* spinel dilithium tetrachlorozincate: r2SCAN electric field gradient Vzz at Li 0.051 ×10²¹ V/m², EFG asymmetry (Li) 0.00, Li quadrupolar coupling constant CQ (absolute value) 0.049 MHz, highest pure quadrupole resonance frequency of lithium 0.025 MHz, electric field gradient Vzz at Zn 0.00 ×10²¹ V/m², electric field gradient Vzz at Cl 11.7 ×10²¹ V/m²
* cubic Fe4YAs12 (space group Im-3, No. 204): r2SCAN highest pure quadrupole resonance frequency of arsenic 59.2 MHz
* monoclinic Zn4AuCu (space group C2/m, No. 12): r2SCAN optical dielectric constant (real part, 633 nm) -22, ε2 at 633 nm 11
* NiTh5Se4 (space group I4/m): r2SCAN+rVV10 atomic volume 25.9 Å3/atom
* monoclinic Mg2Tl3SbTe6 (space group C2/m, No. 12): r2SCAN+rVV10 ρλ product along the least favorable axis 35.6 ×10⁻¹⁶ Ω m²
* Ra2LuRuO6 (space group Fm-3m): r2SCAN total magnetic moment per atom 0.00 μB/atom
* orthorhombic Ga4SrBaO8 (space group Imm2, No. 44): r2SCAN bulk-to-shear modulus ratio 2.06, speed of longitudinal sound waves 5.29 km s⁻¹, shear wave velocity 2.87 km s⁻¹, vm 3.21 km s⁻¹, Debye temperature 390 K, κ_min 1.0 W/m-K
* monoclinic SrBaAs (space group P2_1/m, No. 11): r2SCAN+rVV10 electric field gradient Vzz at As 3.31 ×10²¹ V/m², EFG asymmetry (As) 0.03, As quadrupolar coupling constant CQ (absolute value) 24.9 MHz, highest pure quadrupole resonance frequency of arsenic 12.5 MHz
* NaCaPuCl6 (space group P-31c): r2SCAN+U nearest-neighbour Ca–Cl distance 2.74 Å, nearest-neighbour Pu–Cl distance 2.74 Å, nearest-neighbour Na–Cl distance 2.88 Å
* monoclinic C12H6N2O2S2 (space group P2_1/c, No. 14): r2SCAN+rVV10 ∂Eg/∂p -71.4 meV/GPa, theoretical ∂Eg/∂(ln V) 1.08 eV, theoretical V(∂Eg^dir/∂V) 1.07 eV, bulk modulus 15.1 GPa
* tetragonal Sn2PtRuNb2 (space group I-42d, No. 122): HSE06 theoretical smallest direct gap 1.23 eV, theoretical fundamental gap including spin–orbit effects 1.12 eV, theoretical SOC-corrected minimum direct gap 1.21 eV
* monoclinic C6H16Ag2Cl4N2 (space group P2_1/c, No. 14): r2SCAN+SOC VB spin splitting 0.00 meV, valence-band spin-splitting coefficient α 0.00 eV Å, spin splitting of the conduction band 0.00 meV, CB spin-splitting coefficient α 0.00 eV Å
* tetragonal Cu3Rh4Sb (space group I4/mmm, No. 139): r2SCAN small-sphere absorption in water over the 400–700 nm range 15 μm²/μm³, small-sphere absorption in water over the 700–1350 nm range 5.7 μm²/μm³
* MgZrSn (space group P4/nmm): r2SCAN mean imaginary part of the interband dielectric function from 800 to 2500 nm 29
* hexagonal Ga2InCu2 (space group P6_3/mmc, No. 194): r2SCAN interband part of Im ε(ω) at a photon energy of 3 eV 8.1, interband part of Im ε(ω) at a photon energy of 5 eV 5.1
* BaLaNi4Si2 (space group P-6m2): r2SCAN ρλ product along the least favorable axis 76.3 ×10⁻¹⁶ Ω m²
* tetragonal SnZn4Ba2Si3 (space group P4mm, No. 99): r2SCAN compression modulus 61 GPa
* monoclinic MoSb2S (space group C2/m, No. 12): r2SCAN small-sphere absorption in water over the 400–700 nm range 9.0 μm²/μm³, small-sphere absorption in water over the 700–1350 nm range 3.1 μm²/μm³
* Mg4Pd2CuAg (space group R-3m): r2SCAN nearest-neighbour Mg–Cu distance 2.70 Å, nearest-neighbour Mg–Pd distance 2.71 Å, nearest-neighbour Mg–Ag distance 2.78 Å
* NbRu6In5 (space group Cmmm): r2SCAN atomic volume 16.2 Å3/atom
* trigonal MoNb4Ba7O20 (space group P3m1, No. 156): r2SCAN shifted to the HSE06 gap n(E ⊥ c) at 589 nm 2.10, nc(589 nm) 2.05
* tetragonal Al2MnTe4 (space group I-4, No. 82): r2SCAN+rVV10 atomic volume 31.4 Å3/atom
* La2ZnN2 (space group I4/mmm): r2SCAN PDOS(EF) of lanthanum 5d orbitals per eV per atom of La 0.45, PDOS(EF) of lanthanum 4f orbitals per eV per atom of La 0.078, PDOS(EF) of zinc 3d orbitals per eV per atom of Zn 0.019, PDOS(EF) of nitrogen 2p orbitals per eV per atom of N 0.11
* monoclinic Ag4SF2 (space group P2_1/m, No. 11): r2SCAN mean Bader charge on silver atoms 0.54 e, mean Bader charge on sulfur atoms -0.68 e, mean Bader charge on fluorine atoms -0.74 e